Calculated properties

Q: What does GGA-PBEsol give for the Ni$_4$CoSi$_{10}$ (101) surface (I4/m, No. 87) (film thickness 9.1 Å)?
A: The N(E) within ~0.2 eV of E$_F$ is 0.374 states/eV per atom.